DFT results

Task: estimate the r²SCAN + a Boltzmann size-effect model result for CrB-type HfAl (J ⟂ [001] within the (110) surface plane, single crystal, Fuchs-Sondheimer-type diffuse surfaces with p = 0) (remark: not checked against measurements; its bulk resistivity comes from a calculation that missed its lab check).
Answer: line resistivity at 295 K (5 nm CD, aspect ratio 1) 86.7 μΩ-cm, line resistivity at 295 K (10 nm CD, aspect ratio 1) 63.0 μΩ-cm and line resistivity at 295 K (20 nm CD, aspect ratio 1) 51.4 μΩ-cm

Task: estimate the PBEsol + a Boltzmann size-effect model result for half-Heusler MgNiBi (space group F-43m) (orientation-averaged, single crystal, diffuse surface scattering (p = 0)) (remark: not checked against measurements; its bulk resistivity comes from a calculation that missed its lab check).
Answer: line resistivity at 295 K (5 nm CD, aspect ratio 1) 31.7 μΩ-cm, line resistivity at 295 K (10 nm CD, aspect ratio 1) 20.6 μΩ-cm, line resistivity at 295 K (20 nm CD, aspect ratio 1) 14.9 μΩ-cm and line resistivity at 295 K (50 nm CD, aspect ratio 1) 11.6 μΩ-cm

Task: estimate the r²SCAN + a Boltzmann size-effect model result for tetragonal Au1 Cu1 Sn1 (space group I4/mmm) ((101)-oriented single crystal, current direction [010], completely diffuse boundary scattering at the surfaces) (remark: not checked against measurements; its bulk resistivity comes from a calculation that missed its lab check).
Answer: line resistivity at 295 K (5 nm CD, aspect ratio 1) 28.5 μΩ-cm, line resistivity at 295 K (10 nm CD, aspect ratio 1) 18.5 μΩ-cm and line resistivity at 295 K (20 nm CD, aspect ratio 1) 13.6 μΩ-cm

Q: What does PBEsol + a Boltzmann size-effect model give for hexagonal Au2 Nb1 (space group P6/mmm) (J ⟂ [-12-10] within the (10-11) surface plane, single crystal, Fuchs-Sondheimer-type diffuse surfaces with p = 0) (remark: not checked against measurements; its bulk resistivity comes from a calculation that missed its lab check; the phonons aren't converged; the lattice has imaginary phonons at 295 K in one or more functionals)?
A: The line resistivity at 295 K (5 nm CD, aspect ratio 1) is 70.8 μΩ-cm, the line resistivity at 295 K (10 nm CD, aspect ratio 1) is 44.4 μΩ-cm and the line resistivity at 295 K (20 nm CD, aspect ratio 1) is 31.3 μΩ-cm.

Q: What does PBEsol + a Boltzmann size-effect model give for osbornite (TiN) (orientation-averaged, single crystal, diffuse surface scattering (p = 0)) (remark: not checked against measurements; its bulk resistivity comes from a calculation that missed its lab check)?
A: The line resistivity at 295 K (5 nm CD, aspect ratio 1) is 25.5 μΩ-cm, the line resistivity at 295 K (10 nm CD, aspect ratio 1) is 19.2 μΩ-cm, the line resistivity at 295 K (20 nm CD, aspect ratio 1) is 16.3 μΩ-cm and the line resistivity at 295 K (50 nm CD, aspect ratio 1) is 14.7 μΩ-cm.

Task: estimate the r²SCAN + a Boltzmann size-effect model result for 4H hexagonal Ag (J ⟂ [1-100] within the (11-20) surface plane, single crystal, Fuchs-Sondheimer-type diffuse surfaces with p = 0) (remark: not checked against measurements).
Answer: line resistivity at 295 K (5 nm CD, aspect ratio 1) 24.1 μΩ-cm, line resistivity at 295 K (10 nm CD, aspect ratio 1) 12.8 μΩ-cm and line resistivity at 295 K (20 nm CD, aspect ratio 1) 7.13 μΩ-cm

Q: What does r²SCAN + a Boltzmann size-effect model give for orthorhombic Ru1 Sb1 (space group Pnma) ((010)-oriented single crystal, current direction [100], completely diffuse boundary scattering at the surfaces) (remark: not checked against measurements; its bulk resistivity comes from a calculation that missed its lab check)?
A: The line resistivity at 295 K (5 nm CD, aspect ratio 1) is 136 μΩ-cm, the line resistivity at 295 K (10 nm CD, aspect ratio 1) is 116 μΩ-cm and the line resistivity at 295 K (20 nm CD, aspect ratio 1) is 106 μΩ-cm.

Task: estimate the r²SCAN + a Boltzmann size-effect model result for LaOs2Si2 (space group I4/mmm) ((111) top surface, current in that plane and perpendicular to [1-10], single crystal with fully diffuse surfaces) (remark: not checked against measurements; its bulk resistivity comes from a calculation that missed its lab check).
Answer: line resistivity at 295 K (5 nm CD, aspect ratio 1) 30.5 μΩ-cm, line resistivity at 295 K (10 nm CD, aspect ratio 1) 21.2 μΩ-cm and line resistivity at 295 K (20 nm CD, aspect ratio 1) 16.6 μΩ-cm

Task: estimate the r²SCAN + a Boltzmann size-effect model result for C40 VSi2 (J ⟂ [11-20] within the (0001) surface plane, single crystal, Fuchs-Sondheimer-type diffuse surfaces with p = 0) (remark: not checked against measurements; its bulk resistivity comes from a calculation that missed its lab check).
Answer: line resistivity at 295 K (5 nm CD, aspect ratio 1) 103 μΩ-cm, line resistivity at 295 K (10 nm CD, aspect ratio 1) 85.9 μΩ-cm and line resistivity at 295 K (20 nm CD, aspect ratio 1) 77.5 μΩ-cm

Q: What does r²SCAN + spin-orbit coupling + a Boltzmann size-effect model give for rhombohedral La1 Ni2 Si1 (space group R-3m) (orientation-averaged, single crystal, diffuse surface scattering (p = 0)) (remark: not checked against measurements; its bulk resistivity comes from a calculation that missed its lab check)?
A: The line resistivity at 295 K (5 nm CD, aspect ratio 1) is 56.2 μΩ-cm, the line resistivity at 295 K (10 nm CD, aspect ratio 1) is 39.5 μΩ-cm, the line resistivity at 295 K (20 nm CD, aspect ratio 1) is 31.2 μΩ-cm and the line resistivity at 295 K (50 nm CD, aspect ratio 1) is 26.4 μΩ-cm.

Q: What does RPBE + a Boltzmann size-effect model give for cubic Al1 Ni2 Zr1 (space group Fm-3m) (J ⟂ [110] within the (001) surface plane, single crystal, Fuchs-Sondheimer-type diffuse surfaces with p = 0) (remark: not checked against measurements; its bulk resistivity comes from a calculation that missed its lab check; the lattice has imaginary phonons at 295 K in one or more functionals)?
A: The line resistivity at 295 K (5 nm CD, aspect ratio 1) is 80.6 μΩ-cm, the line resistivity at 295 K (10 nm CD, aspect ratio 1) is 69.2 μΩ-cm and the line resistivity at 295 K (20 nm CD, aspect ratio 1) is 64.0 μΩ-cm.

Q: What does r²SCAN + a Boltzmann size-effect model give for fluorite-type CoSi2 (space group Fm-3m) (averaged over orientations, single crystal with fully diffuse surfaces) (remark: not checked against measurements; its bulk resistivity comes from a calculation that missed its lab check)?
A: The line resistivity at 295 K (5 nm CD, aspect ratio 1) is 27.1 μΩ-cm, the line resistivity at 295 K (10 nm CD, aspect ratio 1) is 17.8 μΩ-cm, the line resistivity at 295 K (20 nm CD, aspect ratio 1) is 13.1 μΩ-cm and the line resistivity at 295 K (50 nm CD, aspect ratio 1) is 10.4 μΩ-cm.

Q: What does r²SCAN + spin-orbit coupling + a Boltzmann size-effect model give for α-YC2 (orientation-averaged, single crystal, diffuse surface scattering (p = 0)) (remark: not checked against measurements; its bulk resistivity comes from a calculation that missed its lab check)?
A: The line resistivity at 295 K (5 nm CD, aspect ratio 1) is 36.5 μΩ-cm, the line resistivity at 295 K (10 nm CD, aspect ratio 1) is 25.5 μΩ-cm, the line resistivity at 295 K (20 nm CD, aspect ratio 1) is 20.0 μΩ-cm and the line resistivity at 295 K (50 nm CD, aspect ratio 1) is 16.9 μΩ-cm.

Task: estimate the r²SCAN + a Boltzmann size-effect model result for L12 ZrRh3 (space group Pm-3m) ((001) top surface, current in that plane and perpendicular to [100], single crystal with fully diffuse surfaces) (remark: not checked against measurements; its bulk resistivity comes from a calculation that missed its lab check).
Answer: line resistivity at 295 K (5 nm CD, aspect ratio 1) 23.3 μΩ-cm, line resistivity at 295 K (10 nm CD, aspect ratio 1) 17.7 μΩ-cm and line resistivity at 295 K (20 nm CD, aspect ratio 1) 14.7 μΩ-cm

Task: estimate the r²SCAN + a Boltzmann size-effect model result for cubic Cu2 Hf1 In1 (space group Fm-3m) (J ⟂ [1-10] within the (110) surface plane, single crystal, Fuchs-Sondheimer-type diffuse surfaces with p = 0) (remark: not checked against measurements; its bulk resistivity comes from a calculation that missed its lab check).
Answer: line resistivity at 295 K (5 nm CD, aspect ratio 1) 29.1 μΩ-cm, line resistivity at 295 K (10 nm CD, aspect ratio 1) 21.3 μΩ-cm and line resistivity at 295 K (20 nm CD, aspect ratio 1) 17.1 μΩ-cm

Task: estimate the r²SCAN + a Boltzmann size-effect model result for rock salt TaC (orientation-averaged, single crystal, diffuse surface scattering (p = 0)) (remark: not checked against measurements; its bulk resistivity comes from a calculation that missed its lab check; the phonons aren't converged).
Answer: line resistivity at 295 K (5 nm CD, aspect ratio 1) 34.6 μΩ-cm, line resistivity at 295 K (10 nm CD, aspect ratio 1) 27.4 μΩ-cm, line resistivity at 295 K (20 nm CD, aspect ratio 1) 24.0 μΩ-cm and line resistivity at 295 K (50 nm CD, aspect ratio 1) 22.1 μΩ-cm

Q: What does r²SCAN + a Boltzmann size-effect model give for orthorhombic B4 V3 (space group Immm) (J ⟂ [100] within the (010) surface plane, single crystal, Fuchs-Sondheimer-type diffuse surfaces with p = 0) (remark: not checked against measurements; its bulk resistivity comes from a calculation that missed its lab check)?
A: The line resistivity at 295 K (5 nm CD, aspect ratio 1) is 29.3 μΩ-cm, the line resistivity at 295 K (10 nm CD, aspect ratio 1) is 19.8 μΩ-cm and the line resistivity at 295 K (20 nm CD, aspect ratio 1) is 15.0 μΩ-cm.

Q: What does r²SCAN + a Boltzmann size-effect model give for D022 HfGa3 (space group I4/mmm) ((100) top surface, current along [010], single crystal with fully diffuse surfaces) (remark: not checked against measurements; its bulk resistivity comes from a calculation that missed its lab check)?
A: The line resistivity at 295 K (5 nm CD, aspect ratio 1) is 45.9 μΩ-cm, the line resistivity at 295 K (10 nm CD, aspect ratio 1) is 28.2 μΩ-cm and the line resistivity at 295 K (20 nm CD, aspect ratio 1) is 19.2 μΩ-cm.

Q: What does r²SCAN + a Boltzmann size-effect model give for orthorhombic B2 Co1 W2 (space group Immm) ((110)-oriented single crystal, current direction [1-11], completely diffuse boundary scattering at the surfaces) (remark: not checked against measurements; its bulk resistivity comes from a calculation that missed its lab check)?
A: The line resistivity at 295 K (5 nm CD, aspect ratio 1) is 46.7 μΩ-cm, the line resistivity at 295 K (10 nm CD, aspect ratio 1) is 33.6 μΩ-cm and the line resistivity at 295 K (20 nm CD, aspect ratio 1) is 27.0 μΩ-cm.

Q: What does RPBE + a Boltzmann size-effect model give for trigonal Al3 Cu2 (space group P-3m1) (orientation-averaged, single crystal, diffuse surface scattering (p = 0)) (remark: not checked against measurements; its bulk resistivity comes from a calculation that missed its lab check)?
A: The line resistivity at 295 K (5 nm CD, aspect ratio 1) is 34.0 μΩ-cm, the line resistivity at 295 K (10 nm CD, aspect ratio 1) is 21.4 μΩ-cm, the line resistivity at 295 K (20 nm CD, aspect ratio 1) is 14.9 μΩ-cm and the line resistivity at 295 K (50 nm CD, aspect ratio 1) is 11.0 μΩ-cm.

Q: What does r²SCAN + a Boltzmann size-effect model give for CrB-type ZrAl (space group Cmcm) ((011) top surface, current along [100], single crystal with fully diffuse surfaces) (remark: not checked against measurements; its bulk resistivity comes from a calculation that missed its lab check)?
A: The line resistivity at 295 K (5 nm CD, aspect ratio 1) is 25.9 μΩ-cm, the line resistivity at 295 K (10 nm CD, aspect ratio 1) is 21.4 μΩ-cm and the line resistivity at 295 K (20 nm CD, aspect ratio 1) is 19.2 μΩ-cm.

Q: What does r²SCAN + a Boltzmann size-effect model give for hexagonal Au5 Sr1 (space group P6/mmm) ((0001)-oriented single crystal, current direction [11-20], completely diffuse boundary scattering at the surfaces) (remark: not checked against measurements; its bulk resistivity comes from a calculation that missed its lab check)?
A: The line resistivity at 295 K (5 nm CD, aspect ratio 1) is 54.1 μΩ-cm, the line resistivity at 295 K (10 nm CD, aspect ratio 1) is 38.8 μΩ-cm and the line resistivity at 295 K (20 nm CD, aspect ratio 1) is 30.7 μΩ-cm.

Q: What does r²SCAN + a Boltzmann size-effect model give for cubic Be1 Cu1 (space group Pm-3m) ((001)-oriented single crystal, current direction [100], completely diffuse boundary scattering at the surfaces) (remark: not checked against measurements; its bulk resistivity comes from a calculation that missed its lab check)?
A: The line resistivity at 295 K (5 nm CD, aspect ratio 1) is 13.0 μΩ-cm, the line resistivity at 295 K (10 nm CD, aspect ratio 1) is 8.66 μΩ-cm and the line resistivity at 295 K (20 nm CD, aspect ratio 1) is 6.34 μΩ-cm.

Q: What does r²SCAN + a Boltzmann size-effect model give for L12 Zr3Al ((111)-oriented single crystal, current direction [10-1], completely diffuse boundary scattering at the surfaces) (remark: not checked against measurements; its bulk resistivity comes from a calculation that missed its lab check)?
A: The line resistivity at 295 K (5 nm CD, aspect ratio 1) is 60.7 μΩ-cm, the line resistivity at 295 K (10 nm CD, aspect ratio 1) is 48.1 μΩ-cm and the line resistivity at 295 K (20 nm CD, aspect ratio 1) is 41.7 μΩ-cm.